## RuPd3 (P-6m2), at 2 GPa
LDA results
lattice parameter along the a axis: 2.681 Å
length of lattice vector c: 17.68 Å
mass density: 12.68 g/cm^3
average distance from each atom to its closest neighbor: 2.662 Å
mean distance between the ruthenium site and the 12 closest atoms: 2.671 Å